Compound & Space group & System & Method & Remark & Result \\
\hline
HfZr2ZnP & Cmc21 & - & rVV10+SOC & doubtful: it relaxed to a cell whose proportions differ from the given one's by over 8% & density of states N(E) averaged over approximately E$_{F}$ ± 0.4 eV 0.806 states/eV per atom \\
TaWMo2P4 & P3m1 & Sb substituting for P (next to 3 Mo and 3 Ta), 1 in 16 & TM & - & density of states N(E) averaged over approximately E$_{F}$ ± 0.4 eV 0.417 states/eV per atom \\
VLi$_{3}$OF$_{5}$ & P1 & - & MS-B86bl & - & largest local magnetic moment (spin contribution) 1.047 μ_B \\
Sr2NiGe & R3m & Zn substituting for Ge, 1 in 7 & MACE-MPA-0 (machine-learned potential) & - & substitution energy E$_{sub}$ 0.96 eV \\